Calculated properties

crystal & symmetry & case & theory & remark & result \\
\hline
O vacancy with 2 N in place of 2 O beside it near the interface of amorphous HfO2 on monolayer WSe2 & - & 2.0 Å deep in a-HfO$_2$, measured from interface 1 & HISS & one site in one model; the defect moves or rebonds away from this site; a nearby site is lower; a lower state of another sort isn't counted; includes a wider rearrangement of the stack; the same calculation in HSE06 missed its lab check & ε(+1/0) − E$_{VBM}$ (monolayer WSe$_2$) 1.08 eV \\
aqueous Hf(OH)$_3$-OHf(OH)$_3$ + HF reaction (Hf–O cleavage, HfO$_2$ cluster model) & - & 2 additional explicit water molecules, 1 M etchant, pathway in which the metal first binds the incoming group & PBE0-D3(BJ)/SMD//B3LYP-D4 & this method missed its lab check; includes the metal's uptake of water; the metal may hold too few waters; forms with a further bridge, which can be much lower, were left out & reactant-complex free energy at 25 °C, referenced to the free reactants -46.9 kJ mol⁻¹; ΔG at 25 °C from the separated reactants to the first transition state (Hf–F bond formation with hydrogen transfer) -23.5 kJ mol⁻¹; relative Gibbs energy ΔG of the intermediate (bond uncleaved, incoming non-water group bound to the metal, 25 °C, separated reactants as zero) -100.5 kJ mol⁻¹; ΔG of TS2 vs. separated reactants (Hf–O cleavage, 25 °C) -56.2 kJ mol⁻¹; G(product complex) − G(separated reactants) at 25 °C -61.9 kJ mol⁻¹ \\
gaseous TaMeCl2 & - & name: dichloro(methyl)tantalum & G0W0@ωB97X-D3(BJ)//ωB97X-D3(BJ) & not checked against measurements; a ground state's spin is unsure & BE of occupied level 1 (levels counted from the highest, degeneracies grouped) 7.4 eV; BE of occupied level 2 (levels counted from the highest, degeneracies grouped) 8.3 eV; BE of occupied level 3 (levels counted from the highest, degeneracies grouped) 10.6 eV; BE of occupied level 4 (levels counted from the highest, degeneracies grouped) 10.8 eV; BE of occupied level 5 (levels counted from the highest, degeneracies grouped) 12.2 eV; BE of occupied level 6 (levels counted from the highest, degeneracies grouped) 12.5 eV \\
monoclinic HfO$_2$ & No. 14 & Ta$_{\mathrm{Hf}}$-Zr$_{\mathrm{Hf}}$, charge -1, spin 1, about C1 symmetry, nucleus: Zr with 7 O at 2.06 to 2.29 Å, part of the defect, 3.33 Å from the atom with the most spin & DD-PBE0 on HSE06 geometries & not checked against measurements & ⁹¹Zr nuclear quadrupole coupling constant (NQCC) -15.9 MHz \\
gas-phase dissociation CrO2(OiPr)2 → CrO(OiPr)2 + O & - & - & B2GP-PLYP-D3(BJ)//ωB97X-D3(BJ) & not checked against measurements; the double hybrid and the other functionals disagree; spin-contaminated & bond dissociation energy at 0 K 6.42 eV \\
reaction Ta((CH3)3CN)(N(CH3)2)3* → Ta(N(CH3)2)3* + (CH3)3CN* on N-terminated ε-TaN(10-11) & - & - & rev-vdW-DF2 & a much lower path may exist & TS Ta···N distance (bond cleavage) 2.70 Å; rigid-slab imaginary frequency at the first-order saddle point, given as a positive number 69 1/cm; q$_{ads}$(TS), net Bader charge -0.21 e; ZPE difference between transition state and initial state -0.06 eV \\
amorphous phase of In-Ga-Zn-O with 3:2:1 cation stoichiometry & - & O atom (bonded to 2 In and 2 Ga; 3.03 Å from the defect) at an O vacancy holding two H (charge +2; as one H on metal and a hydroxyl; the missing O was bonded to 1 In, 1 Ga and 1 Zn; nearest metals Zn at 1.9 Å, Ga at 1.9 Å, In at 2.3 Å, Ga at 3.3 Å and In at 3.7 Å) & LAK on r2SCAN geometries & such values missed their lab check; a learned potential made the glass & ¹⁷O QCC (C_Q) 2.84 MHz \\
Ti(OiPr)4 adsorbed on bare β-Si3N4(0001) & - & coverage 0.67 per nm², intact & RPBE-D3//r2SCAN+rVV10 & not checked against measurements; the surface is metastable, as it has a lower form & energy of adsorption, negative when adsorption is favorable -5.20 eV \\
wurtzite GaN & No. 186 & S$_{\mathrm{N}}$-v$_{\mathrm{Ga}}$, charge 0, spin 1, about C1 symmetry, nucleus: Ga with 4 N at 1.92 to 1.95 Å, 1.94 Å from the atom with the most spin & DD-PBE0 on HSE06 geometries & the isotropic part lacks core polarization & ⁶⁹Ga isotropic hyperfine coupling -46.1 MHz; dipolar hyperfine coupling T(⁶⁹Ga) (A∥ = A$_{iso}$ + 2T) 1.59 MHz \\
zinc indium gallium oxide (ZnInGaO$_4$) & No. 160 & B$_{\mathrm{In}}$ center, ordered model, defect charge +3, 1 unpaired electron, B relaxed off-centre, carriers not scattering phonons, 1·10²⁰ defects/cm³, direction-averaged value & r2SCAN + T-matrix and Boltzmann transport & this method missed its lab check on dopants that give free carriers; the defect's scattering is probably a little low; leaves out scattering by the defect's spin or reorientation; the real, disordered material conducts heat much less well; probably a little high, from the phonon mesh & relative lowering of the 300 K lattice thermal conductivity 39 %; additional thermal resistivity at room temperature 26 m K/kW \\
bare Ni(111) surface & - & ordered monolayer of the sulfonic acid C4H10O3S (R-SO3H → RSO3* + ½ H2, R = butyl), 4.81 molecules/nm², 1 per cell & rev-vdW-DF2 & this kind of calculation missed its lab check & monolayer thickness (top atom of the uncoated surface to top atom of the molecules, excluding H) 7.3 Å \\
SiH$_2$I$_2$* → SiHI$_2$* + H* on Si-terminated IrSi(011) (b < a < c) with 19.1 Ir nm⁻² preadsorbed & - & slab area 1.57 × 10⁻¹⁴ cm² per cell & harmonic transition-state theory on rev-vdW-DF2 & this method missed its lab check on clean surfaces' barriers; the saddle has no imaginary mode on a rigid slab; the surface itself rearranges & log10 of the fraction of gas-phase collisions with the surface that lead to reaction at 300 °C 0.0 \\
Ag-for-Al substitution at the Σ5 (310)[001] STGB of θ-CuAl$_2$ & - & solute swapped for an Al atom 2.2 Å from the plane of the boundary, one per 0.91 nm² of boundary area & r2SCAN meta-GGA & not checked against measurements & E$_{seg}$ relative to a substitutional site in bulk CuAl$_2$ (negative if bound) -0.12 eV \\
amorphous phase of In-Ga-Zn-O with 3:1:2 cation stoichiometry & - & O atom (neighbours Ga at 1.90 Å (which has 4 O), Zn at 1.98 Å (4 O), In at 2.13 Å (5 O); 1.72 Å from the defect) at an O vacancy (charge +2; the missing O was bonded to 3 In and 1 Ga; nearest metals Ga at 2.2 Å, In at 2.3 Å, In at 2.4 Å, In at 2.5 Å and Zn at 3.2 Å), broadened by 1 eV, energy scale aligned to the experimental peak of ZnO & r2SCAN with half a core hole & such values missed their lab check; a learned potential made the glass & X-ray absorption onset E$_{onset}$ at the O K edge (0.25 Mb criterion) 531.99 eV; absorption-weighted mean photon energy ⟨E⟩ at the O K edge from 528 to 548 eV 538.32 eV; O K-edge XAS peak position (1st of 4 peaks) 535.1 eV; energy of the 2nd of 4 maxima in the oxygen K-edge X-ray absorption spectrum 539.8 eV; energy position of peak 3 of 4 in the O K-edge absorption spectrum 543.8 eV; E$_{peak}$ (O K-edge XAS, peak 4 of 4) 546.0 eV \\
a free-standing (001) film of 6 cation layers cut from antipolar orthorhombic (Pbca) ZrO2 & - & indexed on a 10.1 × 5.3 × 5.1 Å cell, bare, doped with 1 La for Zr and 1 interstitial H per 53 Å² cell, dopants in the outermost cation layer & r2SCAN+rVV10 & not checked against measurements; includes a lasting rearrangement of the host & solution energy relative to hexagonal La$_2$O$_3$, H$_2$O and monoclinic ZrO$_2$ -2.260 eV per La; E$_{vac}$ offset change vs. undoped film (dopant-side face − far face) -0.38 eV \\
indium phosphide (InP) & No. 216 & ordered Sb-for-P substitution (1 per 8 P sites), electrically neutral F$\bar{4}$3m cell of In$_8$P$_7$Sb, shear loading along [11$\bar{2}$] on (111), fully relaxed apart from the imposed shear & r2SCAN meta-GGA & - & strain normal to the shear plane at 21% shear strain -0.3 %; strain normal to the shear plane at 24.5% shear strain -0.5 %; strain normal to the shear plane at 28% shear strain -0.8 %; strain normal to the shear plane at 29.8% shear strain -0.9 %; strain normal to the shear plane at 31.5% shear strain -1.1 %; strain normal to the shear plane at 33.2% shear strain -1.2 % \\
W diffusion along the Σ7 (21-30)[0001] symmetric tilt grain boundary in hcp Ru & - & - & r2SCAN meta-GGA & this method missed its lab check & Q ∥ [0001] (incl. any defect formation) 2.68 eV; Q ∥ [4$\bar{5}$10] (incl. any defect formation) 3.73 eV \\
wurtzite AlN & No. 186 & Pt$_{\mathrm{Al}}$ center, charge +2, spin 1/2, about Cs symmetry, nucleus: N with 3 Al at 1.90 to 1.95 Å and 1 Pt at 1.97 Å, 1.97 Å from the atom with the most spin, mean of 2 alike & PBEsol on HSE06 geometries & - & isotropic ¹⁴N hfcc 8.65 MHz; nitrogen-14 anisotropic hyperfine parameter (A∥ − a)/2 9.05 MHz; ¹⁴N quadrupole coupling constant e²qQ/h 3.04 MHz; Voronoi spin population of the atom 0.174 electrons \\
monoclinic ZrO$_2$ & - & Al$_{\mathrm{Zr}}$-Al$_{\mathrm{Zr}}$, charge -1, spin 1/2, about C1 symmetry, nucleus: Zr with 7 O at 2.09 to 2.25 Å, 4.0 Å from the atom with the most spin & r2SCAN on HSE06 geometries & this charge is never the stable one; the isotropic part is numerically unsure by about 3 MHz; the isotropic part lacks core polarization; in a test radical the isotropic part was over 25% off the all-electron value & ⁹¹Zr Fermi contact term A$_{iso}$ 0.12 MHz \\
SiMe3(NMe2) adsorbed on 4H-SiC(000-1), with one H on each top C atom & - & molecular adsorption, coverage 1.02 nm⁻² & r2SCAN+rVV10 & - & smallest interatomic distance between non-bonded adsorbate N and surface H atoms 2.51 Å \\
a-Ga$_2$O$_3$ & - & Ga atom (neighbours O at 1.82, 1.85 and 1.93 Å; nearest metal Ga at 2.61 Å; 3.27 Å from the defect) with the most spin in its sphere at an O vacancy holding one H (charge 0; as H on metal; the missing O was bonded to 3 Ga; nearest metals Ga at 1.5 Å, Ga at 2.0 Å, Ga at 3.0 Å, Ga at 3.2 Å and Ga at 3.3 Å) & r2SCAN meta-GGA & a learned potential made the glass; this form is never the stable one in HSE06 & local s spin magnetization inside the PAW sphere 0.102 electrons; p component of the local spin magnetization in the PAW sphere 0.096 electrons; d-orbital spin population in the atom's PAW sphere 0.015 electrons \\
cubic GaAs & - & As$_{\mathrm{i}}$ center, spin state with total moment 0 μB for defect charge +1 and 1 μB for defect charge 0, metastable form of the defect at charge +1 & HSE06 hybrid DFT & - & mass-weighted displacement ΔQ between charge states +1 and 0 3.18 amu^½ Å; peak atomic displacement for the +1/0 charge-state pair 0.16 Å \\
ordered Mg$_{0.5}$Zn$_{0.5}$O & No. 26 & Ag$_{\mathrm{Zn}}$ center, ordered alloy & DD-RSH-CAM & this method missed its lab check on levels & E$_{ZPL}$ (hole capture, initial charge -1) 2.88 eV; Franck-Condon shift d$_{FC}$ for capture of a hole by a center of charge -1 0.93 eV; average phonon energy for hole capture in charge state -1 55 meV; lower bound to the Huang-Rhys S factor for hole capture at a centre in charge state -1 16.9; classical hole capture barrier (q = -1) 1.02 eV; vertical emission energy for radiative hole capture by the -1 state 1.95 eV \\
Y-doped monoclinic Hf$_{0.25}$Zr$_{0.75}$O$_2$ (P21/c) with Y on 6.25% of cation sites and charge-compensating vacancies on 1.56% of O sites & - & fully relaxed, single Zr$_{23}$Hf$_7$Y$_2$O$_{63}$ SQS & GGA-PBEsol & - & mean static k value at fixed strain 19.6; lowest principal static κ at fixed strain 16.6; intermediate principal value of the clamped static dielectric tensor 20.2; largest principal static dielectric constant at fixed strain 22.0 \\